Relaxed structures from a DFT study of Cu on Si's site in GeSi3 (P-4m2)

They can include metastable forms and reference structures, such as a clean host or a free molecule. Learned potentials proposed many of the starting structures, and made any amorphous part.

A periodic cell (CuGe12Si35, charge +1, net moment 2 μB), relaxed in HSE06 with forces of up to 0.13 eV/Å left:
48
Lattice="-3.8855 -7.7711 -5.4926 3.8855 -7.7711 5.4926 -7.7711 3.8855 5.4926" pbc="T T T"
Si -5.844 -5.831 -2.74
Si -1.953 -11.662 -1.412
Si -5.824 -7.774 -1.397
Si -1.95 -7.783 -1.394
Si -5.82 -3.886 -1.397
Si -1.959 -3.88 -1.394
Ge -7.77 -7.772 0.003
Ge -3.887 -7.769 0.002
Ge -7.767 -3.888 0
Ge -3.89 -3.885 0.007
Si -0.003 -9.764 1.441
Si -3.878 -9.718 1.388
Si -7.762 -5.831 1.397
Si -3.879 -5.832 1.402
Si -0.006 -5.832 1.407
Si -7.762 -1.939 1.401
Si -3.882 -1.939 1.4
Si 0 -1.893 1.428
Cu -0.002 -13.597 1.461
Si -5.822 -9.711 2.722
Si -9.699 -5.813 2.736
Si -5.824 -5.82 2.737
Si -1.941 -5.827 2.749
Si -9.694 -1.948 2.745
Si -5.818 -1.943 2.747
Si -1.947 -1.935 2.749
Si -1.953 -9.718 2.752
Si -5.806 -11.646 4.074
Si -5.806 -7.78 4.077
Si -1.938 -7.771 4.091
Si 1.928 -7.759 4.089
Si -5.82 -3.891 4.087
Si -1.941 -3.884 4.086
Si -5.82 0.003 4.086
Ge -7.759 -11.622 5.439
Ge -7.763 -7.8 5.441
Ge -3.877 -7.776 5.49
Ge -0.004 -7.772 5.495
Ge -7.764 -3.908 5.474
Ge -3.88 -3.888 5.488
Ge -0.002 -3.886 5.485
Ge -7.768 0.018 5.468
Si -3.887 -5.831 6.885
Si -0.001 -5.823 6.89
Si -3.885 -1.952 6.886
Si -5.814 -5.843 8.237
Si -1.951 -5.838 8.228
Si -5.83 -1.94 8.22

A periodic cell (CuGe12Si35, net moment 3 μB), relaxed in HSE06 with forces of up to 0.11 eV/Å left:
48
Lattice="-3.8855 -7.7711 -5.4926 3.8855 -7.7711 5.4926 -7.7711 3.8855 5.4926" pbc="T T T"
Si -1.952 -5.826 -2.757
Si -5.824 -5.832 -2.75
Si -1.93 -11.648 -1.402
Si -5.824 -7.771 -1.408
Si -1.946 -7.771 -1.41
Si -5.824 -3.892 -1.409
Si -1.946 -3.885 -1.408
Ge -3.884 -7.774 -0.001
Ge -7.773 -3.886 -0.003
Ge -3.883 -3.883 -0.004
Cu -0.003 -13.597 1.422
Si -3.886 -9.718 1.396
Si -0.004 -9.722 1.409
Si -7.763 -5.83 1.393
Si -3.875 -5.828 1.392
Si 0.004 -5.831 1.408
Si -7.774 -1.941 1.401
Si -3.877 -1.941 1.393
Si 0.003 -1.935 1.399
Si -5.829 -9.712 2.748
Si -1.947 -9.715 2.75
Si -9.71 -5.818 2.735
Si -5.819 -5.824 2.736
Si -5.818 -1.941 2.742
Si -1.937 -1.941 2.745
Si -1.94 -5.829 2.751
Si 1.946 -5.827 2.754
Si -5.83 -11.659 4.086
Si -5.826 -7.766 4.087
Si -1.941 -7.773 4.092
Si 1.952 -7.778 4.091
Si -5.826 -3.887 4.081
Si -1.943 -3.883 4.088
Si -5.823 0.002 4.08
Ge -7.766 -11.645 5.496
Ge -7.763 -7.774 5.495
Ge -3.886 -7.774 5.492
Ge 0.007 -7.773 5.487
Ge -7.769 -3.887 5.483
Ge -3.887 -3.887 5.493
Ge 0.005 -3.886 5.486
Ge -7.767 -0.002 5.481
Ge -3.885 -0.005 5.495
Si -3.888 -5.833 6.888
Si 0.01 -5.83 6.883
Si -3.887 -1.949 6.894
Si -5.829 -5.838 8.233
Si -1.941 -5.831 8.229

A periodic cell (CuGe12Si35, net moment 1 μB), relaxed in HSE06:
48
Lattice="-3.8855 -7.7711 -5.4926 3.8855 -7.7711 5.4926 -7.7711 3.8855 5.4926" pbc="T T T"
Si -5.8 -5.821 -2.728
Si -1.966 -5.83 -2.678
Si -1.971 -11.65 -1.47
Si -5.811 -7.758 -1.386
Si -1.898 -7.769 -1.372
Si -5.833 -3.889 -1.373
Si -1.915 -3.884 -1.363
Ge -7.759 -7.763 0.009
Ge -3.858 -7.768 -0.002
Ge -7.788 -3.875 0.02
Ge -3.875 -3.874 0.011
Si -0.003 -9.844 1.408
Si -3.866 -9.721 1.377
Si -7.767 -5.825 1.409
Si -3.877 -5.83 1.401
Si -0.016 -5.836 1.394
Si -3.891 -1.934 1.419
Si -0.002 -1.807 1.409
Cu 0.051 -13.599 1.485
Si -7.808 -1.941 1.453
Si -5.811 -9.715 2.706
Si -1.94 -9.739 2.747
Si -9.714 -5.783 2.736
Si -5.82 -5.824 2.741
Si -1.944 -5.838 2.758
Si -5.837 -1.933 2.755
Si -1.939 -1.916 2.752
Si 1.901 -7.786 4.03
Si -5.822 -11.645 4.064
Si -5.831 -7.79 4.07
Si -1.948 -7.792 4.098
Si -5.822 -3.891 4.09
Si -1.929 -3.88 4.081
Si -5.816 0.018 4.098
Ge -7.818 -7.889 5.388
Ge -3.901 -7.795 5.501
Ge 0 -7.777 5.492
Ge -7.752 -3.945 5.506
Ge -3.876 -3.884 5.481
Ge 0.014 -3.893 5.477
Ge -7.758 0.059 5.506
Si -3.878 -5.832 6.877
Si 0.044 -5.828 6.895
Si -3.888 -1.949 6.886
Si -5.821 -5.88 8.216
Si -1.927 -5.834 8.215
Si -5.852 -1.946 8.199
Ge -3.926 -3.771 10.871

A periodic cell (CuGe12Si35, charge +1), relaxed in DD-RSH-CAM:
48
Lattice="-3.8855 -7.7711 -5.4926 3.8855 -7.7711 5.4926 -7.7711 3.8855 5.4926" pbc="T T T"
Ge -3.877 -7.756 -5.438
Si -5.963 -5.834 -2.878
Si -5.834 -7.745 -1.47
Si -5.822 -3.92 -1.471
Si -1.943 -11.673 -1.352
Si -1.932 -7.751 -1.431
Si -1.94 -3.923 -1.434
Ge -0.002 -11.631 0.046
Ge -7.752 -7.766 -0.005
Ge -3.894 -7.741 -0.048
Ge -7.729 -3.906 -0.004
Ge -3.891 -3.919 -0.043
Si -3.912 -9.689 1.371
Si -7.744 -5.843 1.418
Si -3.892 -5.837 1.405
Si 0.008 -5.833 1.446
Si -3.844 -1.962 1.364
Si -7.63 -1.949 1.405
Si -0.027 -9.707 1.496
Si 0.031 -1.948 1.467
Cu 0.004 -13.584 1.63
Si -9.58 -1.956 2.627
Si -1.951 -5.822 2.747
Si -1.94 -1.945 2.735
Si -5.832 -9.703 2.75
Si -2.001 -9.7 2.751
Si 1.923 -9.708 2.803
Si -9.67 -5.825 2.771
Si -5.819 -5.836 2.773
Si -5.737 -1.957 2.75
Si -5.822 -11.617 4.136
Si -5.821 -7.796 4.137
Si -1.967 -7.76 4.087
Si -5.809 -3.894 4.102
Si -1.964 -3.879 4.081
Si -5.81 -0.005 4.087
Si 1.936 -7.734 4.155
Ge -3.874 -7.764 5.53
Ge -0.041 -7.764 5.502
Ge -7.771 -3.886 5.474
Ge -3.884 -3.888 5.52
Ge -0.038 -3.876 5.492
Ge -7.762 -0.014 5.466
Si -3.942 -5.819 6.935
Si -0.15 -5.81 6.903
Si -3.884 -1.938 6.904
Si -2.036 -5.817 8.285
Si -5.811 -1.935 8.258

A periodic cell (CuGe12Si35, net moment 1 μB), relaxed in DD-RSH-CAM:
48
Lattice="-3.8855 -7.7711 -5.4926 3.8855 -7.7711 5.4926 -7.7711 3.8855 5.4926" pbc="T T T"
Si -5.911 -5.837 -2.819
Si -1.953 -11.659 -1.4
Si -5.847 -7.74 -1.425
Si -1.908 -7.741 -1.402
Si -5.845 -3.922 -1.428
Si -1.922 -3.914 -1.402
Ge -0.014 -11.727 -0.016
Ge -7.765 -7.774 0.019
Ge -3.883 -7.751 -0.034
Ge 0.007 -7.804 0.013
Ge -7.754 -3.874 0.021
Ge -3.888 -3.893 -0.028
Si -3.889 -9.701 1.372
Si -7.763 -5.828 1.416
Si -3.887 -5.828 1.397
Si -0.001 -5.829 1.423
Si -3.847 -1.951 1.393
Si 0.026 -1.866 1.448
Si -0.02 -9.783 1.454
Si -7.691 -1.936 1.45
Cu 0.009 -13.588 1.593
Si -5.815 -9.707 2.737
Si -1.949 -5.828 2.75
Si -9.637 -1.947 2.698
Si -1.974 -9.727 2.756
Si 1.921 -9.739 2.776
Si -9.688 -5.798 2.772
Si -5.82 -5.826 2.753
Si 1.934 -5.826 2.753
Si -5.761 -1.944 2.758
Si -1.928 -1.926 2.753
Si -5.819 -11.632 4.104
Si -5.825 -7.783 4.102
Si -1.956 -7.773 4.089
Si 1.926 -7.761 4.105
Si -5.819 -3.893 4.1
Si -1.948 -3.88 4.083
Si -5.82 0.007 4.1
Ge -7.776 -11.574 5.477
Ge -3.883 -7.783 5.518
Ge -0.022 -7.769 5.502
Ge -3.884 -3.886 5.509
Ge -0.015 -3.891 5.494
Ge -7.765 0.034 5.499
Si -3.931 -5.829 6.914
Si -0.088 -5.823 6.915
Si -3.891 -1.948 6.915
Si -2.008 -5.826 8.254

A periodic cell (CuGe12Si35, charge -1), relaxed in DD-RSH-CAM with forces of up to 0.16 eV/Å left:
48
Lattice="-3.8855 -7.7711 -5.4926 3.8855 -7.7711 5.4926 -7.7711 3.8855 5.4926" pbc="T T T"
Si -5.816 -5.826 -2.779
Si -1.929 -9.669 -2.728
Si -1.958 -11.657 -1.439
Si -5.86 -7.731 -1.401
Si -1.903 -7.731 -1.397
Si -5.867 -3.922 -1.395
Si -1.922 -3.913 -1.389
Ge -7.772 -7.776 0.023
Ge -3.88 -7.759 -0.032
Ge 0.011 -7.837 0.018
Ge -7.775 -3.854 0.03
Ge -3.892 -3.877 -0.016
Ge 0 -3.816 0.016
Si -0.004 -9.855 1.418
Si -3.867 -9.71 1.365
Si -7.775 -5.82 1.411
Si -3.884 -5.828 1.392
Si -0.009 -5.831 1.395
Si -3.861 -1.942 1.408
Si 0.02 -1.799 1.419
Cu 0.005 -13.608 1.521
Si -7.759 -1.929 1.468
Si 1.937 -9.759 2.748
Si -5.802 -9.716 2.704
Si -1.949 -9.749 2.749
Si -5.822 -5.821 2.735
Si -1.945 -5.831 2.743
Si 1.92 -5.833 2.724
Si -9.72 -1.935 2.722
Si -5.798 -1.937 2.751
Si -1.925 -1.906 2.753
Si -5.805 -11.651 4.058
Si -5.816 -7.784 4.058
Si -1.934 -7.786 4.08
Si 1.922 -7.779 4.06
Si -5.82 -3.892 4.089
Si -1.925 -3.877 4.073
Si -5.826 0.009 4.099
Ge -7.763 -11.498 5.4
Ge -7.775 -7.939 5.414
Ge -3.88 -7.797 5.492
Ge 0 -7.764 5.503
Ge -3.873 -3.89 5.487
Ge 0.006 -3.909 5.495
Si -3.905 -5.842 6.887
Si -0.013 -5.833 6.94
Si -3.892 -1.956 6.902
Si -1.97 -5.842 8.221

A periodic cell (CuGe12Si35, charge -2, net moment 1 μB), relaxed in DD-RSH-CAM with forces of up to 0.15 eV/Å left:
48
Lattice="-3.8855 -7.7711 -5.4926 3.8855 -7.7711 5.4926 -7.7711 3.8855 5.4926" pbc="T T T"
Si -5.803 -5.835 -2.782
Si -1.97 -5.815 -2.774
Si -1.94 -9.68 -2.737
Si -1.925 -11.641 -1.424
Si -5.86 -7.739 -1.412
Si -1.902 -7.727 -1.413
Si -5.868 -3.925 -1.411
Si -1.911 -3.913 -1.406
Ge -7.772 -7.781 0.022
Ge -3.88 -7.767 -0.033
Ge 0.008 -7.808 0.022
Ge -7.781 -3.853 0.022
Ge -3.886 -3.878 -0.03
Ge 0.003 -3.841 0.024
Si -0.008 -9.802 1.382
Si -3.88 -9.712 1.377
Si -7.772 -5.817 1.406
Si -3.877 -5.823 1.38
Si 0.005 -5.829 1.4
Si -3.859 -1.946 1.396
Si 0.021 -1.851 1.387
Cu 0.003 -13.6 1.502
Si -7.772 -1.93 1.463
Si -5.814 -9.715 2.734
Si -1.946 -9.743 2.743
Si 1.92 -9.748 2.74
Si -5.812 -5.82 2.731
Si -1.942 -5.834 2.744
Si -5.799 -1.935 2.74
Si -1.918 -1.919 2.745
Si 1.928 -5.833 2.754
Si -5.836 -11.664 4.075
Si -5.84 -7.762 4.068
Si -1.939 -7.789 4.081
Si 1.952 -7.797 4.067
Si -5.822 -3.884 4.082
Si -1.927 -3.88 4.076
Si -5.827 0.006 4.091
Ge -7.775 -11.527 5.47
Ge -7.77 -7.903 5.476
Ge -3.892 -7.793 5.491
Ge 0.012 -7.767 5.491
Ge -3.878 -3.89 5.493
Ge 0.016 -3.909 5.494
Si -3.907 -5.844 6.892
Si -0.002 -5.842 6.933
Si -3.895 -1.953 6.91
Si -1.96 -5.834 8.22

A periodic cell (CuGe12Si35, charge -3), relaxed in DD-RSH-CAM with forces of up to 0.12 eV/Å left:
48
Lattice="-3.8855 -7.7711 -5.4926 3.8855 -7.7711 5.4926 -7.7711 3.8855 5.4926" pbc="T T T"
Si -5.781 -5.838 -2.796
Si -2.006 -5.809 -2.785
Si -1.952 -9.691 -2.75
Si -1.889 -11.624 -1.406
Si -5.855 -7.743 -1.429
Si -1.904 -7.721 -1.432
Si -5.87 -3.927 -1.427
Si -1.903 -3.915 -1.424
Ge -3.858 -11.677 0.001
Ge -7.766 -7.785 0.018
Ge -3.879 -7.774 -0.035
Ge 0.001 -7.772 0.022
Ge -7.788 -3.851 0.012
Ge -3.88 -3.876 -0.044
Ge 0.005 -3.875 0.028
Ge -0.013 -15.445 0.056
Ge 0 -11.747 0.057
Si -0.01 -9.744 1.343
Si 0.027 -1.908 1.349
Si -3.896 -9.713 1.393
Si -7.771 -5.815 1.401
Si -3.875 -5.819 1.37
Si 0.021 -5.828 1.413
Si -3.858 -1.949 1.388
Cu -0.004 -13.595 1.473
Si -7.791 -1.932 1.464
Si -1.939 -9.734 2.733
Si 1.904 -9.738 2.726
Si -5.806 -5.822 2.73
Si -1.941 -5.837 2.744
Si -5.801 -1.934 2.732
Si -1.906 -1.933 2.731
Si -5.829 -9.715 2.768
Si 1.939 -5.835 2.788
Si -5.872 -11.681 4.096
Si -1.943 -7.792 4.085
Si 1.991 -7.819 4.075
Si -5.872 -7.744 4.087
Si -5.825 -3.877 4.08
Si -1.926 -3.881 4.078
Si -5.825 0.002 4.086
Ge -3.904 -7.79 5.491
Ge 0.029 -7.77 5.477
Ge -3.879 -3.889 5.498
Si -3.907 -5.846 6.896
Si 0.012 -5.849 6.924
Si -3.898 -1.951 6.92
Si -1.947 -5.829 8.216

A periodic cell (CuGe12Si35, charge +1, net moment 2 μB), relaxed in DD-RSH-CAM:
48
Lattice="-3.8855 -7.7711 -5.4926 3.8855 -7.7711 5.4926 -7.7711 3.8855 5.4926" pbc="T T T"
Si -5.888 -5.831 -2.717
Si -1.955 -11.667 -1.426
Si -5.826 -7.776 -1.399
Si -1.942 -7.786 -1.402
Si -5.822 -3.883 -1.398
Si -1.951 -3.867 -1.396
Ge -3.881 -11.656 -0.004
Ge -3.881 -7.763 -0.003
Ge -7.768 -3.888 0.005
Ge -3.884 -3.881 0.005
Si -0.004 -9.774 1.44
Si -3.876 -9.712 1.386
Si -7.762 -5.834 1.4
Si -3.883 -5.827 1.402
Si -0.009 -5.831 1.41
Si -7.754 -1.94 1.408
Si -3.879 -1.944 1.413
Si 0.006 -1.882 1.432
Cu -0.003 -13.595 1.49
Si -5.817 -9.713 2.719
Si -9.697 -5.815 2.737
Si -5.824 -5.821 2.737
Si -1.946 -5.83 2.746
Si -1.952 -9.719 2.75
Si -9.655 -1.941 2.774
Si -5.815 -1.941 2.755
Si -1.941 -1.937 2.751
Si -5.806 -11.645 4.069
Si -5.807 -7.782 4.069
Si -1.939 -7.772 4.086
Si 1.922 -7.761 4.077
Si -5.822 -3.893 4.086
Si -1.934 -3.887 4.081
Si -5.824 0.011 4.081
Ge -7.767 -7.787 5.422
Ge -3.88 -7.778 5.491
Ge -0.003 -7.786 5.495
Ge -7.767 -3.91 5.479
Ge -3.878 -3.886 5.487
Ge -7.769 0.023 5.476
Ge -3.888 -0.004 5.496
Si -3.891 -5.83 6.884
Si -0.011 -5.831 6.883
Si -3.885 -1.952 6.892
Si -5.819 -5.841 8.23
Si -1.954 -5.834 8.222
Si -5.832 -1.945 8.215
Ge -3.88 -3.863 10.915

A periodic cell (CuGe12Si35, net moment 3 μB), relaxed in DD-RSH-CAM:
48
Lattice="-3.8855 -7.7711 -5.4926 3.8855 -7.7711 5.4926 -7.7711 3.8855 5.4926" pbc="T T T"
Si -5.861 -5.833 -2.729
Si -1.933 -11.654 -1.41
Si -5.824 -7.778 -1.413
Si -1.944 -7.777 -1.414
Si -5.822 -3.887 -1.413
Si -1.944 -3.874 -1.411
Ge -3.878 -11.654 -0.001
Ge -3.883 -7.77 -0.002
Ge -7.77 -3.887 -0.002
Ge -3.881 -3.882 -0.003
Cu -0.005 -13.597 1.442
Si -3.887 -9.713 1.401
Si 0 -9.729 1.41
Si -7.76 -5.831 1.398
Si -3.881 -5.825 1.396
Si 0.002 -5.829 1.407
Si -7.77 -1.941 1.403
Si -3.879 -1.945 1.404
Si 0.012 -1.927 1.403
Si -5.831 -9.714 2.745
Si -1.944 -9.713 2.744
Si -9.705 -5.824 2.736
Si -5.819 -5.823 2.741
Si -1.942 -5.829 2.745
Si 1.943 -5.829 2.747
Si -5.82 -1.941 2.747
Si -1.933 -1.945 2.741
Si -9.689 -1.938 2.761
Si -5.829 -11.659 4.082
Si -5.828 -7.768 4.08
Si -1.94 -7.773 4.084
Si 1.948 -7.775 4.083
Si -5.825 -3.886 4.083
Si -1.934 -3.886 4.081
Si -5.824 0.005 4.078
Ge -7.767 -7.763 5.48
Ge -3.885 -7.775 5.49
Ge 0.006 -7.782 5.488
Ge -7.772 -3.89 5.487
Ge -3.88 -3.887 5.491
Ge -7.769 0.005 5.486
Ge -3.884 -0.005 5.495
Si -3.889 -5.833 6.887
Si 0 -5.835 6.882
Si -3.89 -1.949 6.896
Si -5.827 -5.833 8.229
Si -1.944 -5.83 8.227
Ge -3.885 -3.884 10.973

A periodic cell (CuGe12Si35, net moment 1 μB), relaxed in DD-RSH-CAM:
48
Lattice="-3.8855 -7.7711 -5.4926 3.8855 -7.7711 5.4926 -7.7711 3.8855 5.4926" pbc="T T T"
Si -5.828 -5.821 -2.71
Si -1.962 -5.829 -2.679
Si -1.976 -11.65 -1.475
Si -5.812 -7.764 -1.389
Si -1.894 -7.766 -1.377
Si -5.831 -3.883 -1.375
Si -1.91 -3.884 -1.37
Ge -3.871 -11.663 -0.008
Ge -7.761 -7.764 0.007
Ge -3.855 -7.765 -0.006
Ge -7.784 -3.871 0.022
Ge -3.869 -3.872 0.007
Ge 0.011 -3.822 0.016
Si -0.001 -9.851 1.41
Si -3.869 -9.715 1.381
Si -7.764 -5.824 1.41
Si -3.879 -5.827 1.402
Si -0.014 -5.834 1.397
Si -3.89 -1.938 1.427
Si 0.005 -1.801 1.413
Cu 0.03 -13.601 1.486
Si -7.808 -1.939 1.465
Si -5.814 -9.714 2.707
Si -1.941 -9.735 2.744
Si -9.708 -5.782 2.737
Si -5.819 -5.821 2.741
Si -1.935 -1.922 2.748
Si -1.944 -5.838 2.753
Si -5.836 -1.935 2.757
Si 1.898 -7.788 4.024
Si -5.816 -11.645 4.061
Si -5.827 -7.786 4.066
Si -1.945 -7.789 4.094
Si -5.822 -3.891 4.091
Si -1.924 -3.884 4.077
Si -5.819 0.017 4.095
Ge -7.818 -7.879 5.378
Ge -3.897 -7.799 5.501
Ge 0.002 -7.782 5.495
Ge -7.753 -3.948 5.511
Ge -3.872 -3.885 5.481
Si -3.88 -5.834 6.878
Si 0.035 -5.832 6.901
Si -3.889 -1.948 6.888
Si -5.821 -5.88 8.214
Si -1.934 -5.834 8.217
Si -5.85 -1.947 8.199
Ge -3.924 -3.782 10.859
